DFT results

1. Ag (C2/m): GGA-PBEsol theoretical band gap Eg 0.00 eV; vs lab value: Ag (Fm-3m): band gap = 0 eV (a metal, no gap)
2. InGaN2 (P3m1), Hg substituting for Ga, 1 in 9: GGA-PBEsol (remark: doubtful) net spin magnetisation per cell 0.321 μ_B, largest atomic spin magnetic moment 0.049 μ_B
3. L11 CuNi (10-10) surface, 5.7 Å thick film: GGA-PBEsol surface energy 2.35 J/m2
4. TiZr3Ba4O12 (Im-3m): PET-MAD-S 1.6+D3(BJ) (machine-learned potential) volume 14.2 Å³ per atom
5. MoGeSi (110) surface (I4mm), 4.6 Å thick film: GGA-PBEsol surface energy 2.11 J/m2
6. ilmenite-type SnMgO3 (R-3), tantalum atom occupying a tin lattice site, substituted fraction x = 1/8: PET-OMat-S (machine-learned potential) substitution energy -3.51 eV
7. Ga6InAs2Sb5 (R3m), neutral arsenic self-interstitial, periodic cell with 42 atoms: GGA-PBEsol density of states within about 0.4 eV of the Fermi energy 0.129 states/eV per atom
8. LiSrSb (Pnma), (010) surface, 4.7 Å film: PBE0@PBE electron affinity χ 1.98 eV
9. HfCl4 (P2/c): r2SCAN+D3(BJ) theoretical band gap Eg 4.38 eV
10. WTaSSe3 (P3m1): LDA (remark: doubtful) density of states within about 0.4 eV of the Fermi energy 0.364 states/eV per atom
11. InSc2N3 (C2/m), neutral antisite scandium on the indium sublattice, 24-atom cell, chemical potentials of the pure elements: GGA-PBEsol E_form -4.61 eV
12. Pt3SnS6Se2 (P3m1), iodine atom occupying a selenium lattice site (site 2 of 2), substituted fraction x = 1/6: PET-OMat-S+D3(BJ) (machine-learned potential) substitution energy 0.59 eV
13. B19 AuTi martensite (110) surface, 3.6 Å thick film: RPBE density of states within about 0.2 eV of the Fermi energy 1.000 states/eV per atom, spin polarisation near the Fermi level 40.50 %, largest atomic spin magnetic moment 1.018 μ_B
14. B4 MgSe (11-20) surface, 10.6 Å thick film: PBE+D3(BJ) theoretical band gap Eg 2.86 eV; vs lab value: bulk MgSe (zincblende, F-43m): band gap = 4.0 eV
15. ZrWS3Se (P3m1): rev-vdW-DF2 (remark: doubtful: the average over energy may be far from the value at the Fermi level itself, and can even change the other way) density of states within about 0.4 eV of the Fermi energy 0.255 states/eV per atom
16. Sn4GeSi3 (Pm), antimony atom occupying a tin lattice site (next to 1 Ge and 3 Si), with 12.5% antimony: GGA-PBE density of states within about 0.4 eV of the Fermi energy 0.213 states/eV per atom
17. PbCl2 (Fm-3m), neutral vacancy on the chlorine sublattice, Cl-rich environment, 24 atoms per supercell: MACE-MPA-0 (machine-learned potential) E_form 2.57 eV
18. antifluorite OsK2Br6, selenium atom occupying a bromine lattice site, substituted fraction x = 1/24: r²SCAN cell length a 10.35 Å, mean nearest-neighbor distance dNN of the dopant site 2.245 Å, change in average atomic volume -0.023 %
19. monoclinic HfO2 (001) surface, 5.3 Å thick film: HSE (remark: doubtful: a label or description may not fit the structure that was computed) electron affinity χ 2.32 eV; vs lab value: HfO2 (phase not stated): electron affinity = 2.5 eV
20. RbC8 (P6/mmm), (10-10) surface, 4.3 Å film: LDA surface energy 2.49 J/m2
21. Y2SiGeO7 (Cm): vdW-DF-cx (remark: doubtful: it includes the strain energy of another functional's geometry) E_form -3.02 eV atom⁻¹
22. AgAl6 (C2/m), neutral Ag-on-Al antisite (next to 2 Ag and 10 Al), 28-atom cell, Al-rich: r²SCAN (remark: doubtful: it includes the strain energy of another functional's geometry) E_form -0.22 eV
23. Pb2SSe (010) surface (C2/m), 10.5 Å thick film: LDA mean nearest-neighbour distance 2.844 Å, slab thickness between the outermost nuclei 8.396 Å, shortest interatomic distance d_min 2.760 Å
24. PbSnSi4Ge6 (Cm): GGA-PBE volume 24.8 Å³ per atom